Simulation summary

formula	system	functional	remark	result
clean Cu(111) surface	N atom (bonded to C and Mo) of intact adsorbed Mo(NtBu)2(NMe2)2, coverage = 0.67/nm2	PBEsol ΔSCF on r²SCAN+rVV10 geometries	not checked against measurements; a charge-transfer final state, so the main line may lie higher	core-level N 1s binding-energy shift (relative to N bonded to C and Mo in gaseous Mo(NtBu)2(NMe2)2, after adding the adsorbate-free surface's work function) 0.10 eV
(0001) surface of ruthenium with every fcc hollow occupied by one hydrogen atom	N atom (in C8H22N2Si; bonded to H, C and Si) of reacted SiH2(NHtBu)2 (turned into C8H23N2Si (with H from the slab, on Ru)), coverage = 0.63/nm2	PBEsol ΔSCF on r²SCAN+rVV10 geometries	not checked against measurements; other products may be lower	core-level N 1s binding-energy shift (relative to N bonded to H, C and Si in gaseous SiH2(NHtBu)2, after adding the adsorbate-free surface's work function) -0.07 eV
4H-silicon carbide	N-for-C substitution adjacent to a C antisite on the Si site (N$_{C}$–C$_{Si}$), 4H polytype, charge -1, on the Si site with 4 C at 1.88 to 1.89 Å and the C site with 4 Si at 1.88 to 1.90 Å, atom: N with 3 Si at 1.77 Å, part of the defect	r²SCAN ΔSCF	such values missed their lab check	N 1s core-level binding energy shift relative to substitutional N on the C site in charge state +1 -2.36 eV; initial-state N 1s binding-energy shift with respect to the N_C defect with charge +1 -2.65 eV; final-state contribution to the N 1s core-level shift relative to N on the C site in charge state +1 0.29 eV
clean AlN(10$\bar{1}$0) surface	N atom (bonded to N and O) of intact adsorbed N2O, coverage = 1.08/nm2	r²SCAN ΔSCF on r²SCAN+rVV10 geometries	not checked against measurements; less sure, as electrons probably drifted into a level that the hole pulls down	core-level N 1s binding-energy shift (relative to N bonded to N and O in gaseous N2O) -7.06 eV; final-state (screening) part of the N 1s shift (relative to N bonded to N and O in gaseous N2O) -3.23 eV
unpassivated germanium (100) in the p(2×2) tilted-dimer structure	N atom (in C2H6N; bonded to 2 C, and to Ge of the surface) of the adsorbed product of the step ZrCp(NMe2)3 → Zr(C5H5)(NMe2)2* + NMe2*, coverage = 0.78/nm2	HSE06 ΔSCF on r²SCAN+rVV10 geometries	not checked against measurements; the product may have lower forms	N 1s core-level binding-energy shift relative to N bonded to 2 C and Zr in gaseous ZrCp(NMe2)3, averaged over 3 such atoms -0.31 eV
distorted cubic TaN(100) without adsorbates	N atom (bonded to 2 H and N, and to Ta of the surface; one of 2 alike) of intact adsorbed N2H4, coverage = 0.65/nm2	PBEsol ΔSCF on r²SCAN+rVV10 geometries	not checked against measurements; the thin slab distorts; the surface is metastable, as it has a lower form; the slab is probably too thin, so it may be 0.4 eV off	N 1s CLS (reference: N bonded to 2 H and N in N$_{2}$H$_{4}$ gas, adsorbate-free surface WF added) -0.76 eV
clean Mo(110) surface	N atom (bonded to 2 C and Hf; one of 2 alike) of intact adsorbed HfCp(NMe2)3, coverage = 0.89/nm2	r²SCAN ΔSCF on r²SCAN+rVV10 geometries	not checked against measurements; partly dissociated, with a bond stretched by over 18%	core-level N 1s binding-energy shift (relative to N bonded to 2 C and Hf in gaseous HfCp(NMe2)3, a mean over 3 such atoms, after adding the adsorbate-free surface's work function) -0.34 eV; initial-state part of the N 1s shift (relative to N bonded to 2 C and Hf in gaseous HfCp(NMe2)3, a mean over 3 such atoms, after adding the adsorbate-free surface's work function) 1.41 eV; final-state (screening) part of the N 1s shift (relative to N bonded to 2 C and Hf in gaseous HfCp(NMe2)3, a mean over 3 such atoms, after adding the adsorbate-free surface's work function) -1.75 eV
hexagonal La$_{2}$O$_{3}$(0001) hydroxylated to 10.0 OH groups/nm²	N atom (in C6H17HfN2O; bonded to 2 C and Hf; accepting an H bond from O; one of 2 alike) of the adsorbed product of the step O-Hf(NEtMe)3* + H2O → O-Hf(NEtMe)2(OH)* + HNEtMe (earlier: Hf(NEtMe)4 binds at O-H and loses NEtMe as HNEtMe), coverage = 0.83/nm2	r²SCAN ΔSCF on r²SCAN+rVV10 geometries	not checked against measurements; one of several forms of this termination; the surface is metastable, as it has a lower form; the product may have lower forms; a little less sure, as it converged slowly	nitrogen 1s core-level shift (CLS) from the N site with 2 C and one Hf as nearest neighbours in an isolated Hf(NEtMe)4 molecule -1.80 eV; screening contribution to the N 1s binding energy shift with respect to N bound to 2 C and Hf in gaseous TEMAH -0.68 eV
Si3N4 on Si(001)	N atom (bonded to 3 Si at 1.76 to 1.86 Å; 5.2 Å from the defect's centre; 0.1 Å into the amorphous Si3N4 from the interface) at interstitial H (charge +1; 0.4 Å into the Si from the interface) in a stack	HSE06 ΔSCF	atoms' shifts narrowly missed their lab check; one small model of the interface	N 1s binding energy shift with respect to the same atom without the defect 0.25 eV
clean Ta(110) surface	N atom (bonded to 2 C and Si, and to Ta of the surface; one of 2 alike) of intact adsorbed SiMe2(NMe2)2, coverage = 0.81/nm2	PBEsol ΔSCF on r²SCAN+rVV10 geometries	not checked against measurements; at best metastable, as a reacted form is lower	E$_{B}$(N 1s) + Φ(adsorbate-free surface) − E$_{B}$(N 1s, N bonded to 2 C and Si in SiMe2(NMe2)2 gas) 1.14 eV
wurtzite gallium(III) nitride	Sc-for-Ga substitution adjacent to a Sc-for-Ga substitution (Sc$_{Ga}$–Sc$_{Ga}$), charge 0, atom: N with 4 Ga at 1.96 to 1.98 Å, 3.1 Å from the defect	PBEsol ΔSCF on r²SCAN geometries	such values missed their lab check	ΔBE(N 1s) vs. defect-free bulk 0.08 eV
hydroxylated anatase TiO$_{2}$(001) surface (4.7 terminal OH/nm²)	N atom (bonded to H and 2 C, and to Ti of the surface) of intact adsorbed HNMe2, coverage = 0.78/nm2	r²SCAN ΔSCF on r²SCAN+rVV10 geometries	not checked against measurements; the real surface's full reconstruction is left out; at best metastable, as a reacted form is lower	core-level N 1s binding-energy shift relative to N bonded to H and 2 C in gaseous HNMe2 0.59 eV; initial-state part of the N 1s shift (relative to N bonded to H and 2 C in gaseous HNMe2) 2.49 eV; final-state (screening) part of the N 1s shift (relative to N bonded to H and 2 C in gaseous HNMe2) -1.90 eV